DFT results

## P-3m1 MgI2(0001) on I-42d CuInSe2(101)
r²SCAN+rVV10 with HSE06 band edges results
valence band lineup (MgI2 measured from CuInSe2): -1.07 eV
conduction band lineup (MgI2 measured from CuInSe2): 2.33 eV

## tetragonal MnF2(100)/rhombohedral Sr2NI(10-11) heterojunction
r²SCAN+rVV10 with HSE06 band edges results
valence band lineup (MnF2 measured from Sr2NI): -3.33 eV
conduction band lineup (MnF2 measured from Sr2NI): -1.31 eV

## orthorhombic LaRh(010)/cubic NaCl(100) stack, lattice match 2
r²SCAN+rVV10 with HSE06 band edges results
remark: this method failed a lab check: a barrier's change between two metals on one substrate
ΦBn: 1.05 eV
ΦBp: 5.64 eV

## In0.125Al0.3125Ga0.5625As/Zn0.75Cd0.25Se on Ge(110)
HSE06+SOC results
valence band lineup (In0.125Al0.3125Ga0.5625As measured from Zn0.75Cd0.25Se): 0.760 eV
calculated band gap of In0.125Al0.3125Ga0.5625As: 1.58 eV
calculated band gap of Zn0.75Cd0.25Se: 1.98 eV